{"compound": "Mg3Cr2O6", "space_group": "C2/m", "system": "double counting: following, kelvin: 600", "method": "PBEsol+DMFT at 600 K, paramagnetic", "maximum persistent local moment μ_loc (one Cartesian component, paramagnetic DMFT) [Bohr magnetons]": 2.9, "largest instantaneous local magnetic moment along one axis from DMFT [Bohr magnetons]": 3.06}
{"compound": "Fe3O4", "space_group": "I41/amd", "system": "double counting: following, kelvin: 600", "method": "PBEsol+DMFT at 600 K, paramagnetic", "maximum persistent local moment μ_loc (one Cartesian component, paramagnetic DMFT) [Bohr magnetons]": 4.8, "largest instantaneous local magnetic moment along one axis from DMFT [Bohr magnetons]": 4.77}
{"compound": "SrCoF4", "space_group": "I41/a", "system": "j: 1.4, double counting: following, kelvin: 600", "method": "PBEsol+DMFT at 600 K with J = 1.4 eV, paramagnetic", "maximum persistent local moment μ_loc (one Cartesian component, paramagnetic DMFT) [Bohr magnetons]": 2.9, "largest instantaneous local magnetic moment along one axis from DMFT [Bohr magnetons]": 2.95}